Calculated properties

crystal; symmetry; case; theory; remark; result; observed
GaAl7Sb8; P3m1, No. 156; tin dopant on an aluminum site (site 3 of 7), 1 in 21; DFT-LDA; doubtful; calculated maximum gap around the Fermi energy 0.294 eV; -
ScPtAg; P4/nmm; neutral Sc-on-Ag antisite, 24-atom cell; DFT (PBEsol); -; density of states N(E) averaged over approximately E_F ± 0.4 eV 0.555 states/eV per atom; -
Ba2SrS3; P-3m1, No. 164; -; DFT (PBEsol); -; bulk modulus K 48 GPa; -
ScTi2Ru3; P4/mmm, No. 123; nickel dopant on a ruthenium site (next to 6 Ru and 8 Ti), 1 in 12; r²SCAN+rVV10; -; substitutional energy 0.73 eV; -
Ag2CdSiS4; Pmn2_1, No. 31; antimony dopant on a silicon site, 1 in 4; r²SCAN+rVV10; -; substitutional energy 2.68 eV; -
SrAuSn2; Cmcm; -; DFT (PBEsol); -; calculated E_g 0.00 eV; -
ZnTe (zinc telluride); F-43m, No. 216; -; DFT (PBEsol); -; unit-cell edge length a 6.066 angstrom; a = 6.101 Å
Ag2CuSnS4; I-4, No. 82; aluminum dopant on a tin site, 1 in 4; DFT (r2SCAN); -; density of states N(E) averaged over approximately E_F ± 0.4 eV 0.588 states/eV per atom; -
LiB6C; Amm2; Mg substituting for Li, 1 in 8; hybrid DFT (HSE06); doubtful; "total magnetic moment per cell 0.000 μB; maximum site-projected spin moment 0.000 μB"; -
(001)-oriented CaCoF4 surface; I4_1/a, No. 88; 8.2 Å film; hybrid DFT (HSE06); -; surface energy γ 0.48 J/m2; -
Ni8Al; I4/mmm, No. 139; -; PBEsol+DMFT; -; calculated E_g 0.00 eV; -
ZrMo2ReS8; Pmm2, No. 25; iron dopant on a molybdenum site (site 2 of 2), 1 in 4; r²SCAN+D3(BJ); -; density of states N(E) averaged over approximately E_F ± 0.4 eV 0.339 states/eV per atom; -
ScAsS4; P-1, No. 2; -; PET-OMAD-S+D3(BJ) (machine-learned potential); -; bulk modulus K 31 GPa; -
Fe2P2O7 (ferrous pyrophosphate); P2_1/c, No. 14; (010) slab, 4.9 Å film; hybrid DFT (HSE06); -; VBM depth below vacuum 6.96 eV; -
Ge2Si; P21; (100) surface, 11.7 Å film, hydrogen-capped; DFT (r2SCAN); -; EA 3.67 eV; -
TaSnS3Se; P3m1, No. 156; nitrogen dopant on a sulfur site (site 2 of 3), 1 in 12; r²SCAN-L; -; density of states N(E) averaged over approximately E_F ± 0.4 eV 0.423 states/eV per atom; -
(110)-oriented IrRh surface; Pmmn, No. 59; 4.4 Å film; DFT-LDA; doubtful; density of states N(E) averaged over approximately E_F ± 0.2 eV 1.565 states/eV per atom; -
CaIrAl4Si2; P4/mmm, No. 123; -; DFT (r2SCAN); -; density of states N(E) averaged over approximately E_F ± 0.4 eV 0.201 states/eV per atom; -
Ti2TaNbCo12; P4/mmm, No. 123; neutral cobalt vacancy (next to 8 Co, 2 Ta and 2 Ti), 32-atom cell, from the pure elements; MS1; doubtful: it includes the strain energy of another functional's geometry; formation enthalpy 1.56 eV; -
(100)-oriented SrPtCuAs2 surface; P4/nmm, No. 129; 8.7 Å film; hybrid DFT (HSE06); -; calculated E_g 0.00 eV; -
Ca2VO4; Pbam; -; hybrid DFT (HSE06); -; mean atomic volume 11.8 A^3/atom; -
Hf3GeO8; P2/m, No. 10; zirconium dopant on a hafnium site (site 1 of 2), 1 in 6; hybrid DFT (HSE06); -; "calculated maximum gap around the Fermi energy 4.253 eV; calculated HOMO-LUMO energy gap ΔE_HL 4.253 eV"; -
InSb5Te9; Cm; sheet, 1 layer; rVV10; doubtful; VBM depth below vacuum 5.22 eV; -
SrIr4Zn8; C2/m; neutral N interstitial, 26-atom cell, from the pure elements; r²SCAN+SOC; doubtful: it includes the strain energy of another functional's geometry; formation enthalpy 1.34 eV; -